HfZrPd2Cu2Al2 (space group P-4m2) by DFT-HSE06 => density of states within about 0.4 eV of the Fermi level 0.307 states/eV per atom
rhombohedral Tl2BaS2 (space group R-3m, no. 166) by DFT-HSE06 => computed band gap 2.3 eV
Sr3YRhO6 (space group R-3c), Mn substituting for Rh, 1 in 4 by DSH => computed widest gap near the Fermi level 5.221 eV, computed gap between filled and empty levels 5.221 eV, net spin moment of the cell 4 μB, largest spin moment on one atom 3.643 μB
tetragonal OsCs2Cl4Br2 (space group I4/mmm, no. 139), neutral osmium vacancy defect, supercell size: 36 atoms by DFT-PBEsol => mean outward shift of the defect site's first shell of neighbours 0.696 Å, largest shift of a host atom 0.799 Å
orthorhombic rubidium hydrosulfide (space group Cmcm, no. 63), (100) surface plane, 4.9-Å-thick slab by BLYP (remark: doubtful: it includes the strain energy of another functional's geometry) => surface energy 0.1 J/m²
hexagonal NiMg2Si (space group P6_3/mmc, no. 194), (11-20) surface plane, 4.1-Å-thick slab by HISS (remark: doubtful: it includes the strain energy of another functional's geometry) => surface energy 1.1 J/m²
rhombohedral Ti4Zr3HfN8 (space group R3m, no. 160), vanadium on the titanium site (site 3 of 4), dopant: V, 8.33% by HSE12s => density of states within about 0.4 eV of the Fermi level 0.311 states/eV per atom
hexagonal La2NaC3O9F (space group P-6m2, no. 187), boron on the carbon site (site 1 of 2), 1 out of 9 by DFT-r2SCAN => net spin moment of the cell 1 μB, largest spin moment on one atom 0.202 μB
tetragonal RuCr2V3 (space group P4/mmm, no. 123), (101) surface plane, 11.0-Å-thick slab by DFT-r2SCAN => mean distance to the nearest neighbour 2.425 Å, distance between the film's outermost nuclei 9.726 Å, shortest distance between two atoms 2.289 Å
tetragonal Co2NdP2 (space group I4/mmm, no. 139), (101) surface plane, 3.5-Å-thick slab by DFT-PBEsol => surface energy 1.7 J/m²
tetragonal Pd3IrSc4 (space group P4/mmm, no. 123), neutral palladium-on-scandium antisite defect (next to 8 Pd and 6 Sc), 32-atom supercell, referenced to the pure elements by DFT-PBEsol => defect formation energy 0.6 eV
tetragonal Pd9V2Y (space group P4/mmm, no. 123), neutral yttrium-on-vanadium antisite defect, supercell size: 24 atoms by DFT-PBEsol => density of states within about 0.4 eV of the Fermi level 0.618 states/eV per atom, largest spin moment on one atom 1.054 μB